crystal, symmetry, case, theory, remark, result
Ge₂Nb₃SiTi₃(101̄0) slab, P6̄2m, 11.8 Å thick layer, MS-B86bl, -, work function 3.86 eV
ZrNi5Si, P4/mmm, "Fe substituting for Ni (12-fold site), 1 in 20", PBEsol, -, density of states within about 0.4 eV of the Fermi level 0.371 states/eV per atom
Cr3GaC2, P63/mmc, "neutral Cr vacancy (6-fold site), 48-atom cell", r2SCAN, -, density of states within about 0.4 eV of the Fermi level 0.452 states/eV per atom; spin polarisation near the Fermi level 49.92 %; net spin moment of the cell 38.09 μB; largest spin moment on one atom 1.923 μB
AgPS₄Zn(100) slab, I4̄, 5.7 Å thick layer, r2SCAN, -, electron affinity 3.49 eV
FrLiPo(100) slab, P4/nmm, 12.9 Å thick layer, PBEsol, -, electron affinity 2.53 eV
Rh5Zn4Si, P4/mmm, -, N12, -, density of states within about 0.2 eV of the Fermi level 0.407 states/eV per atom
HgAsP, R3m, "(11-20) surface, 5.1 Å film", HISS, -, electron affinity 3.72 eV
Bi₂PbPo₄, R3̄m, "neutral Pb on the Bi site (Pb_Bi), 28-atom simulation cell", rVV10, -, computed gap between filled and empty levels 0.000 eV
Al₂Mo₄TaW, R3̄m, "Hf atom occupying a Ta lattice site (Hf_Ta), 1 in every 4 substituted", r2SCAN, -, density of states within about 0.4 eV of the Fermi level 0.937 states/eV per atom
AgAlSe₄Si, I4̄, -, PBEsol, -, elastic constant C33 56.06 GPa; elastic constant C44 29.72 GPa; highest zone-centre vibration of the computed cell 414.8 cm⁻¹; Poisson's ratio (Hill average) 0.270; longitudinal speed of sound in a polycrystal 3.718 km/s; transverse speed of sound in a polycrystal 2.087 km/s
HfS₆Sn₂, P3̄m1, "neutral Li in an interstitial position (Liᵢ), 36-atom simulation cell, with respect to the elemental phases", HSE06+D3(BJ), doubtful: it includes the strain energy of another functional's geometry, defect formation energy -1.73 eV
GaLa₆Sn₂, -, "(101̄0) thin film, about 7 Å thick, orientation given in the ordered crystal's axes, with scandium in place of the outermost lanthanum", HSEsol, -, density of states within about 0.2 eV of the Fermi level 0.741 states/eV per atom